formula & system & method & remark & log10 of the rate constant in s⁻¹ (200 °C) & log10 of the rate constant in s⁻¹ (300 °C) & log10 of the rate constant in s⁻¹ (400 °C) \\
\hline
hydrogen in-diffusion at the ferromagnetic nickel(100) surface & 1.8 H atoms/nm², from its most stable site up to 2.15 Å deep to that 2.15 to 4.3 Å deep, no tunneling & BEEF-vdW + harmonic transition-state theory on rescaled rev-vdW-DF2 geometries and vibrations & the same calculation in rev-vdW-DF2 missed its lab check & 8.8 & 9.6 & 10.1 \\